Calculated properties

compound, space group, system, functional, DOS within ~0.2 eV of E_F [states/eV per atom], highest spin magnetic moment among all atomic sites [μ_B], largest magnitude of the atomic orbital moment μ_L [μ_B]
MnRh2Ga, "Fm-3m, No. 225", +0.75% uniaxial strain along [001], LDA+SOC, 0.619, 3.288, 0.037